ErPtGe2 [Immm] by r2SCAN → bare plasma frequency ω_pl 3.43 eV, v_F,rms 5.67 ×10⁵ m/s, λ × ρ_0 26.0 ×10⁻¹⁶ Ω m², smallest principal plasma frequency 2.39 eV, largest principal plasma frequency 4.23 eV, product of bulk resistivity and mean free path (ρ_0λ) along the optimal axis 18.3 ×10⁻¹⁶ Ω m²
NbMnNi14 [P4/mmm] by r2SCAN → EFG tensor eigenvalue V_zz for Nb -2.32 ×10²¹ V/m², niobium electric field gradient (EFG) asymmetry parameter 0.00, Nb NQCC (absolute value) 18.0 MHz, highest-frequency Nb NQR line 2.99 MHz, EFG tensor eigenvalue V_zz for Mn -0.72 ×10²¹ V/m², manganese electric field gradient (EFG) asymmetry parameter 0.00
triclinic C11H9N5O6 [P-1] by r2SCAN+rVV10 → average partial charge on carbon by Bader partitioning 0.48 e, average partial charge on hydrogen by Bader partitioning 0.27 e, average partial charge on oxygen by Bader partitioning -0.74 e, average partial charge on nitrogen by Bader partitioning -0.64 e
tetragonal strontium plutonium germanide SrPuGe [P4/nmm] by r2SCAN → ΔE_f -0.62 eV atom⁻¹